Computed values

MACE-MPA-0 (machine-learned potential) predicts that the neutral tantalum vacancy (VTa) (site 1 of 2) in ZrTa$_{4}$C$_{5}$ (space group I4/mmm) (50-atom host supercell, chemical potentials taken from the elemental phases) has a defect formation energy of 4.6 eV. r²SCAN gives the neutral copper self-interstitial (Cu$_\text{i}$) in CsCuSe$_{4}$ (space group P2$_{1}$2$_{1}$2$_{1}$) (48-atom host supercell, chemical potentials taken from the elemental phases) (remark: doubtful) a defect formation energy of 0.6 eV. MACE-MPA-0 (machine-learned potential) predicts that a neutral magnesium-on-palladium antisite (MgPd) in Mg$_{5}$Pd (space group P31m) (Mg-rich case, periodic cell with 72 atoms) has a defect formation energy of 0.2 eV. MACE-MPA-0 (machine-learned potential) predicts that the neutral aluminum vacancy (VAl) (site 5 of 7) in Al$_{7}$P$_{5}$As$_{2}$ (space group R3m) (56-atom host supercell, chemical potentials taken from the elemental phases) has a defect formation energy of 3.8 eV.